Calculated properties

Crystal & Symmetry & Case & Method & Remark & Workfunction [eV] \\
\hline
(10$\bar{1}$0) Y$_3$PtZn$_2$ surface & P$\bar{3}$m1, No. 164 & 8.5 Å film & r2SCAN+SOC & - & 3.5 \\
(10$\bar{1}$0) Au$_7$Cu$_2$ surface & P$\bar{6}$2m, No. 189 & 6.7 Å film & vdW-DF-cx & doubtful & 5.3 \\